Within r²SCAN+rVV10, Tb5Se6 in C2/m is found to have a mean atomic volume of 26 Å³/atom.